Formula  Space group  Functional  Remark  Result
NiN₂Se₂  No. 12  r2SCAN with spin–orbit coupling  The undoped crystal's own electrons and holes change the coefficient by 10 μV/K or more up to 10²⁰ per cm³ at 300 K, up to 10²⁰ at 600 K and up to 10²⁰ at 900 K, and the second set's often at heavier doping and lower temperature too. Those values, of which some even have their sign reversed, hang on the gap, and on giving electrons and holes the same relaxation time. r2SCAN usually makes a gap too narrow. HSE06 gives these bands a gap of 0.30 eV  σ/τ in the direction of maximum conductivity at zero doping and T = 300 K 4.5 ×10¹⁸ per Ω m s; σ/τ in the direction of maximum conductivity at zero doping and T = 600 K 13 ×10¹⁸ per Ω m s; σ/τ in the direction of maximum conductivity at zero doping and T = 900 K 22 ×10¹⁸ per Ω m s; σ2/τ (undoped, 300 K) 4.4 ×10¹⁸ per Ω m s; σ2/τ (undoped, 600 K) 13 ×10¹⁸ per Ω m s; σ2/τ (undoped, 900 K) 21 ×10¹⁸ per Ω m s
Sn₄TeSe₂S  No. 10  HSE06 with spin–orbit coupling  -  electrical conductivity per relaxation time σ/τ of the undoped material at 300 K 11 ×10¹⁸ per Ω m s; electrical conductivity per relaxation time σ/τ of the undoped material at 600 K 14 ×10¹⁸ per Ω m s; electrical conductivity per relaxation time σ/τ of the undoped material at 900 K 18 ×10¹⁸ per Ω m s